| Compound | Case | Theory | Remark | Result |
|---|---|---|---|---|
| InGaZnO4 in a low-density amorphous state at 5.24 g/cm³ | In atom (bonded to 5 O; 3.61 Å from the defect) at an O vacancy holding one H (charge -1; as H on metal; the missing O was bonded to 1 In, 1 Ga and 1 Zn; nearest metals Ga at 1.7 Å, Zn at 1.9 Å, Zn at 2.9 Å, In at 3.2 Å and In at 3.6 Å) | LAK on r2SCAN geometries | such values missed their lab check, which had only other elements; a learned potential made the glass; it may ionize in a larger cell; metals trap two of the electrons, and in HSE06 such forms are almost never as stable as charge +1 | ¹¹⁵In NQCC (C_Q) 224 MHz |
| amorphous 3:1:2 indium-gallium-zinc oxide | In atom (bonded to 6 O; 3.02 Å from the defect) at interstitial H (charge -1; as a hydroxyl; nearest metals Zn at 2.3 Å, Ga at 2.4 Å, Zn at 2.7 Å, In at 2.8 Å and Ga at 2.8 Å) | LAK on r2SCAN geometries | such values missed their lab check, which had only other elements; a learned potential made the glass; it may ionize in a larger cell; metals trap two of the electrons, and in HSE06 such forms are almost never as stable as charge +1; includes a lasting rearrangement of the glass | ¹¹⁵In NQCC (C_Q) -264 MHz |
| amorphous 2:1:1 indium-gallium-zinc oxide | In atom (neighbours O at 2.09, 2.12, 2.21 and 2.23 Å; H at 1.74 Å; nearest metal Zn at 3.28 Å; 1.74 Å from the defect) at interstitial H (charge -1; as H on metal; nearest metals In at 1.7 Å, Zn at 2.3 Å, Ga at 3.0 Å, In at 3.4 Å and In at 3.4 Å) | HSE06 on r2SCAN geometries | such values missed their lab check, which had only other elements; a learned potential made the glass; usually not the lowest form at this charge | ¹¹⁵In NQCC (C_Q) -357 MHz; ηQ 0.63 |
| amorphous In-Ga-O with In:Ga = 1:2 | In atom (bonded to 5 O and 1 H; to 5 O without the defect; 1.97 Å from the defect) at an O vacancy holding one H (charge +1; as H on metal; the missing O was bonded to 2 In and 1 Ga; nearest metals Ga at 1.9 Å, In at 2.2 Å, In at 2.4 Å, Ga at 3.0 Å and Ga at 3.4 Å) | LAK on r2SCAN geometries | such values missed their lab check, which had only other elements; a learned potential made the glass; the sign means little, as η is near 1 | ¹¹⁵In NQCC (C_Q) 204 MHz |
| amorphous In-Zn oxide (In:Zn = 1:1) | In atom (bonded to 6 O; 3.55 Å from the defect) at an O vacancy (charge +2; the missing O was bonded to 4 In; nearest metals In at 1.8 Å, In at 2.3 Å, In at 2.7 Å, In at 2.7 Å and In at 3.4 Å) | LAK on r2SCAN geometries | such values missed their lab check, which had only other elements; a learned potential made the glass; the structure isn't a minimum in HSE06; includes a lasting rearrangement of the glass | ¹¹⁵In NQCC (C_Q) 212 MHz |
| amorphous In-Zn-O with In:Zn = 5:1 | In atom (bonded to 6 O; to 5 O without the defect; 2.63 Å from the defect) at interstitial H (charge -1; as a hydroxyl; nearest metals In at 2.4 Å, In at 2.6 Å, In at 2.6 Å, In at 2.9 Å and In at 3.0 Å) | LAK on r2SCAN geometries | such values missed their lab check, which had only other elements; a learned potential made the glass; it may ionize in a larger cell; metals trap two of the electrons, and in HSE06 such forms are almost never as stable as charge +1; includes a lasting rearrangement of the glass | ¹¹⁵In NQCC (C_Q) 105 MHz |
| amorphous 5:1:6 indium-gallium-zinc oxide | In atom (bonded to 5 O; 3.29 Å from the defect) at an O vacancy holding one H (charge +1; as H on metal; the missing O was bonded to 3 In; nearest metals In at 2.1 Å, In at 2.3 Å, In at 2.6 Å, In at 2.9 Å and In at 3.3 Å) | HSE06 on r2SCAN geometries | such values missed their lab check, which had only other elements; a learned potential made the glass | ¹¹⁵In NQCC (C_Q) -132 MHz |
| amorphous In-Ga-Zn oxide (In:Ga:Zn = 4:2:3) | In atom (bonded to 5 O at 2.08 to 2.21 Å), defect-free, quenched sample 2 | r2SCAN | such values missed their lab check, which had only other elements; a learned potential made the glass | ¹¹⁵In NQCC (C_Q) 296 MHz; ηQ 0.10 |
| amorphous In-Ga-O with In:Ga = 2:1 | In atom (neighbours O at 2.17, 2.23, 2.23, 2.25 and 2.29 Å; H at 1.86 Å; nearest metal In at 3.19 Å; 1.86 Å from the defect) at an O vacancy holding two H (charge 0; as two H on metals; the missing O was bonded to 4 In; nearest metals In at 2.1 Å, In at 2.2 Å, In at 2.6 Å, In at 2.6 Å and In at 3.5 Å) | LAK on r2SCAN geometries | such values missed their lab check, which had only other elements; a learned potential made the glass | ¹¹⁵In NQCC (C_Q) 132 MHz; ηQ 0.67 |
| amorphous In-Zn oxide (In:Zn = 1:3) | In atom (bonded to 6 O; 3.67 Å from the defect) at an O vacancy (charge 0; the missing O was bonded to 2 In and 2 Zn; nearest metals Zn at 1.5 Å, In at 1.9 Å, In at 2.4 Å, Zn at 2.6 Å and Zn at 3.0 Å) | r2SCAN | such values missed their lab check, which had only other elements; a learned potential made the glass; it may ionize in a larger cell; includes a lasting rearrangement of the glass | ¹¹⁵In NQCC (C_Q) 111 MHz; ηQ 0.73 |
| amorphous In-Ga-O with In:Ga = 3:1 | In atom (bonded to 5 O; 2.70 Å from the defect) at interstitial H (charge +1; as a hydroxyl; nearest metals In at 2.4 Å, Ga at 2.6 Å, In at 2.7 Å, In at 2.9 Å and Ga at 3.2 Å) | r2SCAN | such values missed their lab check, which had only other elements; a learned potential made the glass | ¹¹⁵In NQCC (C_Q) -351 MHz; ηQ 0.25 |
| amorphous In-Zn-O with In:Zn = 1:5 | In atom (bonded to 5 O; 3.38 Å from the defect) at interstitial H (charge -1; as H on metal; nearest metals Zn at 1.6 Å, Zn at 1.7 Å, Zn at 2.4 Å, Zn at 2.6 Å and Zn at 3.1 Å) | HSE06 on r2SCAN geometries | such values missed their lab check, which had only other elements; a learned potential made the glass; usually not the lowest form at this charge | ¹¹⁵In NQCC (C_Q) -316 MHz |
| amorphous In-Ga-Zn oxide (In:Ga:Zn = 1:3:2) | In atom (bonded to 6 O; 2.78 Å from the defect) at interstitial H (charge -1; as a hydroxyl; nearest metals Zn at 2.4 Å, In at 2.7 Å, In at 2.8 Å, Ga at 2.8 Å and Ga at 3.0 Å) | r2SCAN | such values missed their lab check, which had only other elements; a learned potential made the glass; it may ionize in a larger cell; metals trap two of the electrons, and in HSE06 such forms are almost never as stable as charge +1 | ¹¹⁵In NQCC (C_Q) -130 MHz; ηQ 0.81 |
| amorphous In-Zn-O with In:Zn = 2:1 | In atom (bonded to 6 O; 3.60 Å from the defect) at interstitial H (charge -1; as H on metal; nearest metals Zn at 1.7 Å, In at 2.0 Å, Zn at 2.7 Å, In at 2.8 Å and In at 3.2 Å) | LAK on r2SCAN geometries | such values missed their lab check, which had only other elements; a learned potential made the glass; usually not the lowest form at this charge | ¹¹⁵In NQCC (C_Q) -166 MHz |
| non-crystalline In2O3 | In atom (bonded to 5 O at 2.04 to 2.18 Å), defect-free quenched configuration #2 | LAK on r2SCAN geometries | such values missed their lab check, which had only other elements; a learned potential made the glass | ¹¹⁵In NQCC (C_Q) 262 MHz |
| amorphous 5:1:3 indium-gallium-zinc oxide | In atom (bonded to 5 O; to 6 O without the defect; 3.33 Å from the defect) at an O vacancy holding two H (charge +2; as one H on metal and a hydroxyl; the missing O was bonded to 3 In and 1 Ga; nearest metals Ga at 1.8 Å, In at 2.3 Å, In at 2.3 Å, In at 2.3 Å and In at 3.5 Å) | LAK on r2SCAN geometries | such values missed their lab check, which had only other elements; a learned potential made the glass | ¹¹⁵In NQCC (C_Q) 314 MHz |
| amorphous 4:1:1 indium-gallium-zinc oxide | In atom (bonded to 5 O; 3.57 Å from the defect) at interstitial H (charge -1; as H on metal; nearest metals In at 1.9 Å, Zn at 2.0 Å, In at 2.0 Å, Ga at 3.2 Å and In at 3.5 Å) | HSE06 on r2SCAN geometries | such values missed their lab check, which had only other elements; a learned potential made the glass; usually not the lowest form at this charge | ¹¹⁵In NQCC (C_Q) -164 MHz |
| amorphous In-Ga-Zn oxide (In:Ga:Zn = 2:2:1) | In atom (bonded to 5 O; to 4 O without the defect; 3.01 Å from the defect) at interstitial H (charge +1; as a hydroxyl; nearest metals Ga at 2.4 Å, In at 2.6 Å, In at 2.7 Å, In at 3.0 Å and Ga at 3.3 Å) | r2SCAN | such values missed their lab check, which had only other elements; a learned potential made the glass; includes a lasting rearrangement of the glass | ¹¹⁵In NQCC (C_Q) -218 MHz; ηQ 0.81 |
| amorphous In-Ga-O with In:Ga = 1:1 | In atom (bonded to 5 O; 3.76 Å from the defect) at an O vacancy holding two H (charge +2; as one H on metal and a hydroxyl; the missing O was bonded to 1 In and 2 Ga; nearest metals Ga at 1.8 Å, Ga at 1.9 Å, In at 2.4 Å, Ga at 3.4 Å and In at 3.8 Å) | LAK on r2SCAN geometries | such values missed their lab check, which had only other elements; a learned potential made the glass | ¹¹⁵In NQCC (C_Q) -271 MHz |
| amorphous In-Zn-O with In:Zn = 1:2 | In atom (bonded to 5 O at 2.08 to 2.18 Å), defect-free quenched configuration #2 | HSE06 on r2SCAN geometries | such values missed their lab check, which had only other elements; a learned potential made the glass | ¹¹⁵In NQCC (C_Q) 158 MHz |
| amorphous 1:4:1 indium-gallium-zinc oxide | In atom (bonded to 5 O; 3.10 Å from the defect) at interstitial H (charge +1; as a hydroxyl; nearest metals Ga at 2.5 Å, In at 2.7 Å, Ga at 2.8 Å, In at 3.1 Å and Ga at 3.2 Å) | LAK on r2SCAN geometries | such values missed their lab check, which had only other elements; a learned potential made the glass | ¹¹⁵In NQCC (C_Q) -201 MHz |